DFT results

In experiments on unstrained O2Si (α-quartz, P3121), the electronic permittivity is 2.4. When α-quartz O₂Si (P3₂21, #154) (-1.2% uniaxial deformation along [0001]) is calculated with PBEsol, the lowest zone-centre optic mode frequency (negative when imaginary) is 125.2 cm^-1 and the ⟨ε_∞⟩ is 2.491. When TiGeO4 (P21/c) (-4.5% uniaxial strain along [100], other dimensions held) is calculated with PBEsol, the lowest zone-centre optic mode frequency (negative when imaginary) is 76.11 cm^-1, the ⟨ε_∞⟩ is 6.071 and the orientationally averaged refractive index in the long-wavelength limit is 2.464. We ran PET-OMAD-S+D3(BJ) (machine-learned potential) on BaSnO3 (Pm-3m) (at 8 GPa) and found that its lowest zone-centre optic mode frequency (negative when imaginary) is 142.7 cm^-1. When TiCrO4 (Pmn21) is calculated with CHGNet 0.3.0 (machine-learned potential), the lowest zone-centre optic mode frequency (negative when imaginary) is -257.7 cm^-1. When L10 CuNi (P4/mmm, #123) (+3% uniaxial deformation along [100]) is calculated with MEAM (force field), the lowest zone-centre optic mode frequency (negative when imaginary) is 186.0 cm^-1. We ran MACE-MPA-0 (machine-learned potential) on barium lead zirconium oxide (BaPbZr₂O₆) (Pmm2, #25) and found that its lowest zone-centre optic mode frequency (negative when imaginary) is 41.00 cm^-1. We ran GFN1-xTB (tight binding) on cubic InP (F-43m, #216) (-3% uniaxial deformation along [110]) and found that its lowest zone-centre optic mode frequency (negative when imaginary) is 335.6 cm^-1. When mercury zinc telluride (HgZnTe₂) (P-4m2, #115) (biaxial ε_∥ = -1.5%, (110) plane) is calculated with Stillinger-Weber (force field), the lowest zone-centre optic mode frequency (negative when imaginary) is 63.82 cm^-1.